Calculated properties

With DFT (r2SCAN), we obtain for Ag₃Ge [Pm-3m] (remark: without LO-TO splitting) a highest Γ-point phonon frequency of 151 cm⁻¹. With OFR2, we obtain for Zr2Ti2GeSi [P4mm] (-1% biaxial strain in the (001) plane) a calculated energy band gap of 0.00 eV. Calculations on TiCu₂Ga [Fm-3m] (on the lattice of TiCu2Al) with r2SCAN-L yield a calculated energy band gap of 0.00 eV. Calculations on CsLi2CeCl6 [R-3] with DFT (r2SCAN) yield an atomic volume of 32.6 A^3/atom.